DFT results

Task: estimate the RPBE on r2SCAN geometries result for slip by [010] on (101) in dinickel silicide (space group Pnma, orthorhombic) (0.77 Å gap between the atomic planes sheared past each other, unit cell with b < a < c) (remark: not checked against measurements).
Answer: γus (normal and lateral relaxation) 618 mJ/m²

Q: What does r2SCAN on HSE06 geometries give for a vacancy of Ga next to a vacancy of P in zinc-blende GaP (space group F-43m) (charge +2, spin 1, about Cs symmetry, nucleus: Ga with 4 P at 2.35 to 2.37 Å, 2.35 Å from the atom with the most spin)?
A: The Voronoi spin population of the atom is 0.004 electrons.

Q: What does r2SCAN + spin-orbit coupling give for InSe2Ta (space group P-6m2, hexagonal) (relaxed using the r2SCAN functional) (remark: the lattice has imaginary phonons at 295 K in one or more functionals)?
A: The average Fermi velocity is 6.13 ×10⁵ m/s.

Q: What does HSE06 hybrid DFT give for a substitutional As impurity at the Ti site in tetragonal perovskite lead titanium oxide (remark: this method missed its lab check)?
A: The max. stable charge state q is 1 e and the lowest value of q among the stable charge states is -1 e.

Q: What does r2SCAN-D4//ωB97X-D3(BJ) give for the gas-phase reaction e + RuOBr2 → RuBr2 + O⁺ + 2e (remark: not checked against measurements; a ground state's spin is unsure)?
A: The thermochemical onset at 0 K is 18.35 eV.

Q: What does rev-vdW-DF2 give for an atomic Cl adlayer on the Si/Ti-terminated C54-TiSi2(131) surface (a < b < c) (supercell area of 1.11 nm²)?
A: The eΦ at an adsorbate coverage of 0.9 per nm² is 4.92 eV, the average QTAIM (Bader) charge per adsorbate at 0.9 nm⁻² is -0.59 e, the eΦ at an adsorbate coverage of 3.6 per nm² is 5.71 eV, the average QTAIM (Bader) charge per adsorbate at 3.6 nm⁻² is -0.57 e, the eΦ at an adsorbate coverage of 5.4 per nm² is 5.67 eV and the average QTAIM (Bader) charge per adsorbate at 5.4 nm⁻² is -0.59 e.

Q: What does HSE06 on r2SCAN geometries give for an O atom (bonded to 2 In, 1 Ga and 1 Zn; to 2 In and 2 Zn without the defect; 3.59 Å from the defect) at interstitial H (charge +1; as a hydroxyl; nearest metals Ga at 2.3 Å, Zn at 2.4 Å, Ga at 2.5 Å, Ga at 2.9 Å and In at 3.3 Å) in amorphous In-Ga-Zn-O (In:Ga:Zn = 2:1:2) (remark: such values missed their lab check; a learned potential made the glass; includes a lasting rearrangement of the glass)?
A: The electric quadrupole coupling constant C_Q of the O-17 nucleus is 3.75 MHz.

Task: estimate the transition-state theory on optB88-vdW//r2SCAN+rVV10 result for HfCl4 adsorbed on a full inhibitor layer of acetic acid (bound by AcOH → C2H3O2* + ½ H2; 6.8 per nm²), less one molecule per cell, on pristine Co(0001) (1.47 nm² surface unit cell, gas-phase pressure of 10 Pa) (remark: not checked against measurements; the inhibitors move aside, over an unknown barrier; with estimated vibrations).
Answer: log10 of the fractional coverage of physisorbed or chemisorbed intact molecules in equilibrium with the gas at 250 °C, not counting reactions 0.0

Q: What does harmonic transition-state theory on r2SCAN+rVV10//rev-vdW-DF2 give for the dissociation of adsorbed Ti(NH3)Br4 into adsorbed Ti(NH3)Br3 and Br on the N/Ti-terminated TiN(100) surface (remark: the same calculation in rev-vdW-DF2 missed its lab check on barriers)?
A: The log10(kf/s⁻¹) at 200 °C is 4.7, the log10(kf/s⁻¹) at 300 °C is 6.1 and the log10(kf/s⁻¹) at 400 °C is 7.0.

Q: What does r2SCAN meta-GGA give for Ta interstitial in a-TaB2 (optimized from starting points in the largest free-volume pockets, avg. over sites) (remark: a learned potential made the glass)?
A: The Ta Bader charge at the local minimum is 1.26 e, the atomic volume of Ta at its relaxed site from Bader analysis is 12.2 Å3, the μ(Ta) at the equilibrium site is 0.0 Bohr magnetons and the equilibrium distance between Ta and the closest atom is 2.22 Å.

Q: What does optB88-vdW//r2SCAN+rVV10 give for the reaction [C2F3O2]* + Ru(tmm)(CO)3 → [C2F3O2]Ru(tmm)(CO)2* + CO (Ru(tmm)(CO)3 = tricarbonyl(trimethylenemethane)ruthenium) at a full inhibitor layer of CF3COOH (bound by CF3COOH → C2O2F3* + ½ H2; 6.3 per nm²) on bare Ru(0001) (1.57 nm² cell) (remark: not checked against measurements; a higher saddle may lie on the way; a spectator ligand has slipped on or left its metal)?
A: The transition-state level, with the zero of energy at the separated reactants is 2.57 eV and the activation barrier from the adsorbed state is 3.02 eV.

Task: estimate the HSE06-D3(BJ)//r2SCAN+rVV10 result for the reaction Si (adatom) + In (top layer) → Si (top layer) + In (adatom) (incorporation of an adatom) on clean InN(11-20) surface (1.40 nm² supercell) (remark: not checked against measurements; includes a rearrangement of the surface).
Answer: E_incorp (negative if energetically favourable) -3.27 eV

Task: estimate the HSE06 on r2SCAN geometries result for SiGe (F-43m) with Sn on 1.56% of the Ge sites (3.7×10²⁰ cm⁻³) (ordered alloy, periodic array of neutral dopants, at the undoped r2SCAN lattice, no spin-orbit coupling) (remark: not checked against measurements).
Answer: rms electron–defect scattering matrix element of the dopant multiplied by supercell volume Ω, for q = 0.57 Å⁻¹ at 0.04 eV from the conduction band edge 12 eV Å³

Task: estimate the B2GP-PLYP-D3(BJ)//ωB97X-D3(BJ) result for the gas-phase dissociative electron attachment e⁻ + Si(NMe2)3(OEt) → Si(NMe2)3⁻ + OEt (remark: not checked against measurements; a structure keeps a stray imaginary mode).
Answer: thermochemical onset at 0 K 4.25 eV

Task: estimate the ωB97M-V without VV10//ωB97X-D3(BJ) result for gaseous S(NH2)2 (name: diamidosulfur).
Answer: dipole moment 3.02 D

Q: What does r2SCAN+rVV10 give for CH4 adsorbate on Si(110) with a complete Si–H termination layer (non-dissociative adsorption, θ = 0.80 nm⁻²)?
A: The shortest non-bonded adsorbate C to surface Si distance is 3.92 Å and the largest change in C–H bond distance upon adsorption is 0.001 Å.

Task: estimate the HSE06 on r2SCAN geometries result for an In atom (bonded to 4 O and 1 H; to 5 O without the defect; 1.88 Å from the defect) at an O vacancy holding two H (charge 0; as two H on metals; the missing O was bonded to 2 In and 2 Zn; nearest metals In at 2.1 Å, Zn at 2.2 Å, Zn at 2.3 Å, In at 2.3 Å and Zn at 3.3 Å) in amorphous In-Zn oxide (In:Zn = 2:1) (remark: such values missed their lab check, which had only other elements; a learned potential made the glass).
Answer: C_Q(¹¹⁵In) 274 MHz

Q: What does r2SCAN meta-GGA give for bulk SiGe (F-43m) in which 1.56% of the germanium sites are occupied by aluminum (impurity density 3.7×10²⁰ cm⁻³) (ordered alloy phase, periodic dopants in the neutral charge state, undoped r2SCAN lattice vectors, spin-orbit effects omitted) (remark: not checked against measurements)?
A: The doping-induced valence band edge shift (aligned at the host cores) is 0.059 eV, the Bloch character retained by the valence band edge is 96 %, the proportion of the VBM wavefunction residing on Al is 1.4 %, the conduction-band shift ΔEc relative to the undoped crystal, aligned at the host cores is 0.025 eV, the conduction-band-edge spectral weight after doping is 99 % and the Al share of the CB edge is 0.3 %.

Task: estimate the HSE06 on r2SCAN geometries result for a Zn atom (bonded to 4 O; 3.80 Å from the defect) at interstitial H (charge -1; as H on metal; nearest metals Ga at 1.6 Å, Zn at 2.0 Å, Zn at 2.1 Å, Zn at 3.2 Å and Zn at 3.3 Å) in amorphous In-Ga-Zn-O (In:Ga:Zn = 1:3:6) (remark: such values missed their lab check; a learned potential made the glass; usually not the lowest form at this charge).
Answer: ⁶⁷Zn quadrupole coupling constant (C_Q) 16.9 MHz

Task: estimate the B2GP-PLYP-D3(BJ)//ωB97X-D3(BJ) result for the gas-phase dissociative ionization e⁻ + dmap → (CH3)2NCH2CHO⁺ + CH3 + 2 e⁻ (parent molecule: 1-dimethylamino-2-propoxyl radical) (remark: not checked against measurements).
Answer: thermochemical onset at 0 K 8.11 eV

Task: estimate the HSE06+rVV10 on r2SCAN+rVV10 geometries result for single Zn atom on freestanding 1H-WS2 monolayer with an S divacancy formed by removing the top and bottom S atoms of one column (as adsorbed, periodic sheet model with 79 atoms).
Answer: top filled electronic level, measured from the vacuum level on the side where the atom sits -5.93 eV and absolute LUMO level on the vacuum scale, atom side -4.38 eV

Task: estimate the DD-RSH-CAM result for Sn on Mo's site in 3R-MoS2 (space group R3m).
Answer: d_min(Sn–S), q = 0 2.51 Å, displacement of Sn from the lattice site in charge state 0 0.00 Å, d_min(Sn–S), q = -1 2.50 Å, displacement of Sn from the lattice site in charge state -1 0.00 Å, d_min(Sn–S), q = -2 2.51 Å and displacement of Sn from the lattice site in charge state -2 0.02 Å

Task: estimate the ωB97X-D3(BJ) result for the bimolecular gas-phase exchange SiH2Cl2 + Al(CH3)3 → SiH2ClCH3 + Al(CH3)2Cl.
Answer: newly formed Si–C bond distance in product 1 1.86 Å, BO_Mayer(Si–C) of the new bond in product 1 1.13, q_Hirshfeld(Si) in product 1 0.35 e, r(Al–Cl) for the bond formed in the second product 2.11 Å, MBO of the newly formed Al–Cl bond in product 2 1.14 and Hirshfeld atomic charge of Al in the second reaction product 0.58 e

Task: estimate the ωB97M-V/SMD//B3LYP-D4 with no outer waters result for aqueous [TaCl2(OH)4]⁻ (octahedral, singlet).
Answer: WBI of the Ta-Cl bond 0.54, lowest Wiberg index between tantalum and a hydroxo ligand 0.87 and maximum tantalum–hydroxide bond order (Wiberg) 0.89